Computed values

Tl₂ZrBr₆ (space group R3̄), Pb(Tl), 1 out of 8 by r2SCAN+rVV10 → ΔE_sub 1.30 eV
(110) MoPd₈ surface (space group I4/mmm), 17.4 Å thin film by r2SCAN meta-GGA → N(E) within ~0.2 eV of EF 0.844 states/eV per atom
ZrMoN2 (space group Pnma) by GGA-PBEsol → softest optical mode frequency at q = 0 (negative if unstable) 114.0 cm-1
α-BiFeO₃, Pt(Bi), 1 out of 8 by r2SCAN meta-GGA → total magnetization of the cell 1 Bohr magnetons, maximum local spin moment 3.882 Bohr magnetons
Y₆ScGaN₈ (space group P2/m), V(N) (q = 0) (site 1 of 4), 32-atom simulation cell, with respect to the elemental phases by SCAN+rVV10 (remark: doubtful: it includes the strain energy of another functional's geometry) → ΔEf 3.33 eV
NbGe, (001)-oriented film, thickness ≈ 10 Å, Ti substituted for the outermost Nb by MS-PBEl → WF 3.85 eV
MnFe4 (space group Fmmm), (010) surface, 7.8 Å film by MEAM (force field) → E_surf 2.18 J/m²
Nb4Mo (space group I4/m), (110) surface, 20.6 Å film by HSE06 hybrid DFT → calculated band-gap energy 0.00 eV
LaZnAsN (space group P6₃mc) by DFT-LDA → N(E) within ~0.2 eV of EF 0.902 states/eV per atom
(100) BeZnS₂ surface (space group Pna2₁), 12.4 Å thin film by HISS → calculated minimum direct band gap 4.840 eV
IrPt (space group P4/nmm) by MS-B86bl (remark: doubtful: the average over energy may be far from the value at the Fermi level itself, and can even change the other way) → N(E) within ~0.4 eV of EF 1.126 states/eV per atom
Cs2SnHg2Te4 (space group C2/m), (010) surface, 9.4 Å film by r2SCAN meta-GGA → E_surf 0.18 J/m²
(0001) ZrTi₆Ge₄ surface (space group R3̄m), 7.0 Å thin film by r2SCAN+SOC (remark: doubtful: it includes the strain energy of another functional's geometry) → E_surf 1.85 J/m²
TiMnIrSn (space group F4̄3m) by PET-OMat-S (machine-learned potential) → softest optical mode frequency at q = 0 (negative if unstable) 185.3 cm-1
MgYSn₂ (space group I4̄2m), Mgᵢ (q = 0), 32-atom simulation cell, with respect to the elemental phases by HSE06 hybrid DFT (remark: doubtful: it includes the strain energy of another functional's geometry) → ΔEf 1.09 eV
(100) MnFe₂Ni₃ surface (space group C2/m), 14.9 Å thin film by GGA-PBEsol (remark: doubtful) → E_surf 2.98 J/m²
Ca5Pd4Au (space group P4/mmm) by PET-OMAD-S (machine-learned potential) → ΔEf -0.64 eV per atom
(001) Ga₄SiO₈ surface (space group C2/m), 7.5 Å thin film by r2SCAN meta-GGA → electron affinity (EA) 5.30 eV
SrH₄O₂I₂ (space group C2/m), Te(I), 1 out of 6 by r2SCAN meta-GGA → total magnetization of the cell 1 Bohr magnetons, maximum local spin moment 0.495 Bohr magnetons
LaAu6Si2 (space group P4/mmm), neutral Si vacancy, 36-atom cell, from the pure elements by r2SCAN+D4 (remark: doubtful: it includes the strain energy of another functional's geometry) → ΔEf 1.16 eV
Nb₆PtAl (space group Pm3̄), Ga(Al), 1 out of 4 by r2SCAN meta-GGA → ΔE_sub 0.04 eV
Rb₃Na₂AuSb₂ (space group R3̄m) by r2SCAN meta-GGA → directional harmonic mean hole mass ⟨1/mh*⟩⁻¹ 0.549 mₑ
NiSi₂ (space group I4/mmm), Co(Ni), biaxial ε∥ = -0.75% on (001), doping level 1/8 by TPSS → N(E) within ~0.4 eV of EF 0.259 states/eV per atom
(001) BaPdSn surface (space group P2₁3), 7.1 Å thin film by HISS (remark: doubtful: it includes the strain energy of another functional's geometry) → E_surf 0.77 J/m²
RaAlSiH (space group P3m1) by HLE17 → strong-absorption onset (α = 10 μm⁻¹) 1.793 eV, optical reflectance for 589 nm light 38.45 %, n at 589 nm 4.083, extinction coefficient at 589 nm 0.833, n at 193 nm 0.946, extinction coefficient at 193 nm 1.680
Ta₂Se₈ICl (space group P1) by r2SCAN+rVV10 → N(E) within ~0.4 eV of EF 0.380 states/eV per atom
InGa₃N₂As₂ (space group P3m1), V(As) (q = 0) (next to 1 Ga and 3 In), 32-atom simulation cell, with respect to the elemental phases by r2SCAN meta-GGA → ΔEf -0.41 eV
ZrNb₅N₆ (space group R32), V(Zr) (q = 0), 48-atom supercell by HSE06 hybrid DFT → N(E) within ~0.4 eV of EF 0.220 states/eV per atom
(110) half-Heusler NaCdAs surface, 4.6 Å thin film by GGA-PBEsol → calculated band-gap energy 0.60 eV
Zr₃AgZn₂ (space group P4/mmm), vanadium substitutional on zirconium (13-fold site), 1 out of 12 by HSE06 hybrid DFT (remark: doubtful) → total magnetization of the cell 0.913 Bohr magnetons
LaZn₃Si (space group I4mm), V(Zn) (q = 0) (4-fold site), 25-atom supercell by GGA-PBEsol → N(E) within ~0.4 eV of EF 0.345 states/eV per atom
Ti₃Ta₂C₄ (space group C2/m), Mo(Ta), 1 out of 6 by r2SCAN-L (remark: doubtful: it includes the strain energy of another functional's geometry) → ΔE_sub 0.77 eV